{"formula": "free-standing β-Ga2O3 (-201) slab (C2/m phase) with 6 cation layers", "case": "indexing cell 12.2 × 3.0 × 5.8 Å, surface cell 2×1, H2O coverage per face: 4 per 45 Å²", "xc": "one-shot HSE06 on r2SCAN+rVV10 orbitals and geometries", "remark": "not checked against measurements", "energy relative to the bulk β (C2/m) phase and free H2O at 0 K [meV per cation]": -140.1}